Simulation summary

r2SCAN meta-GGA gives a neutral vacancy on the Sb sublattice in double perovskite CrMn₂O₆Sb (40-atom cell) (remark: not the ground state) a total spin magnetic moment of the cell of 47 μ_B and a largest local spin magnetic moment μ_spin of 4.234 μ_B.